Simulation summary

According to transition-state theory on optB88-vdW//r²SCAN+rVV10, the reaction [C6H6N]* + MoOCl4 → Cl* + [C6H6N]MoOCl3 at a full inhibitor layer of aniline (bound by aniline → C6H6N* + ½ H2; 4.5 per nm²) on TiN (100), bare (A = 1.78 nm², P = 10 Pa) (remark: not checked against measurements; an unconfirmed saddle; other bonds change too; with estimated vibrations) has a common logarithm of the rate coefficient for the reverse process (per second) at 400 °C of 8.7 and a log10 of the reaction probability at 400 °C of -3.8.
According to transition-state theory on optB88-vdW//r²SCAN+rVV10, the reaction [C6H6N]* + Hf(MeCp)2Me2 → Me* + [C6H6N]Hf(MeCp)2Me (Hf(MeCp)2Me2 = dimethylbis(methylcyclopentadienyl)hafnium) at a full inhibitor layer of aniline (bound by aniline + OH* → C6H6N* + H2O; 4.2 per nm²) on a-HfO2 with an OH site density of 6.7 sites/nm² (A = 1.19 nm², P = 10 Pa) (remark: not checked against measurements; a higher saddle may lie on the way; from a constrained structure, not a true saddle; one patch of a glass that a learned potential made; with estimated vibrations) has a common logarithm of the rate coefficient for the reverse process (per second) at 250 °C of -9.3 and a log10 of the reaction probability at 250 °C of -20.7.
According to transition-state theory on r²SCAN+rVV10, the reaction [C4H10O3P]* + MoCl5 → Cl* + [C4H10O3P]MoCl4* at a full inhibitor layer of butylphosphonic acid (bound by BuPO3H2 → PC4H10O3* + ½ H2; 5.4 per nm²), less one molecule per cell, on W(110) (clean surface) (A = 1.48 nm², P = 10 Pa) (remark: not checked against measurements; from a constrained structure, not a true saddle; the reference layer relaxed to a lower form; the top may be a constrained point on the way into the layer; with estimated vibrations) has a common logarithm of the rate coefficient for the reverse process (per second) at 400 °C of 6.7.
According to transition-state theory on optB88-vdW//r²SCAN+rVV10, the reaction N-H* + MoCl5 → N-MoCl4* + HCl on a-Si3N4 slab terminated by NH2 (4.3 nm⁻²) and NH (4.3 nm⁻²) (A = 1.16 nm², P = 10 Pa) (remark: r2SCAN+rVV10 missed its lab check on sticking probabilities; its edge-sharing tetrahedra may be unusually reactive; one patch of a glass that a learned potential made; the adsorbed by-product has given its proton to another atom; the slab has a lower form) has a common logarithm of the rate coefficient for the reverse process (per second) at 250 °C of 11.2.
According to transition-state theory on rev-vdW-DF2//r²SCAN+rVV10, the reaction O-H* + SiHCl3 → O-SiHCl2* + HCl on a-SiO2 with an OH site density of 4.1 sites/nm² (A = 1.45 nm², P = 10 Pa) (remark: this method missed its lab check on sticking probabilities; one patch of a glass that a learned potential made; the reference surface relaxed to a lower form; the slab has a lower form) has a common logarithm of the rate coefficient for the reverse process (per second) at 250 °C of 2.5 and a log10 of the reaction probability at 250 °C of -8.5.
At the transition-state theory on r²SCAN+rVV10 level, the reaction Hf(NO3)4 → HfN4O12* (with its ring open) at a full inhibitor layer of butanethiol (bound by BuSH → C4H9S* + ½ H2; 5.7 per nm²) on bare Ru(0001) (1.57 nm² cell, gas at 10 Pa) (remark: not checked against measurements; a product has no bond to the surface, and might desorb; an unconfirmed saddle; the inhibitors move aside, over an unknown barrier; with estimated vibrations) shows a common logarithm of the rate coefficient for the reverse process (per second) at 250 °C of -11.8.
According to transition-state theory on r²SCAN+rVV10, the reaction H2 → H* + H* on Co(0001) (clean surface) (A = 0.84 nm², P = 10 Pa) (remark: this method missed its lab check on barriers) has a common logarithm of the rate coefficient for the reverse process (per second) at 250 °C of 5.4 and a log10 of the reaction probability at 250 °C of 0.0.
At the transition-state theory on optB88-vdW//r²SCAN+rVV10 level, the reaction MoCl5 → MoCl4* + Cl* at a full inhibitor layer of butanal (bound by butanal → C4H7O* + ½ H2; 5.9 per nm²), less one molecule per cell, on Mo(110) (clean surface) (A = 1.54 nm², P = 10 Pa) (remark: not checked against measurements; each molecule is taken to wait as the bound ion; from a constrained structure, not a true saddle; other bonds change too; the inhibitors move aside, over an unknown barrier; the top may be a constrained point on the way into the layer; with estimated vibrations) shows a common logarithm of the rate coefficient for the reverse process (per second) at 400 °C of -1.5.
According to transition-state theory on optB88-vdW//r²SCAN+rVV10, the reaction Hf(NMe2)4 → C8H23HfN4* + H* (by C-H scission; Hf(NMe2)4 = tetrakis(dimethylamido)hafnium) at a full inhibitor layer of hexafluoroacetylacetone (enol) (bound by Hhfac → C5HO2F6* + ½ H2; 2.7 per nm²), less one molecule per cell, on Cu(111) (clean surface) (A = 1.48 nm², P = 10 Pa) (remark: not checked against measurements; a product has no bond to the surface, and might desorb; an unconfirmed saddle; the inhibitors move aside, over an unknown barrier; with estimated vibrations) has a common logarithm of the rate coefficient for the reverse process (per second) at 250 °C of 9.7.
According to transition-state theory on r²SCAN+rVV10, the reaction O-H* + InMe3 → O-InMe2* + CH4 (InMe3 = trimethylindium) on a-Al2O3 with an OH site density of 7.2 sites/nm² (A = 1.11 nm², P = 10 Pa) (remark: this method missed its lab check on sticking probabilities; one patch of a glass that a learned potential made; the slab has a lower form; with estimated vibrations) has a common logarithm of the rate coefficient for the reverse process (per second) at 250 °C of -2.8 and a log10 of the reaction probability at 250 °C of 0.0.
At the transition-state theory on rev-vdW-DF2//r²SCAN+rVV10 level, the reaction N-H* + MoOCl4 → N-MoOCl3* + HCl on AlN(0001) with 0.75 ML NH2 + 0.25 ML NH3 on the surface Al atoms (A = 1.00 nm², P = 10 Pa) (remark: this method missed its lab check on sticking probabilities; other bonds change too; the adsorbed by-product has given its proton to another atom; the polar slab has an unscreened field) shows a common logarithm of the rate coefficient for the reverse process (per second) at 250 °C of 4.3.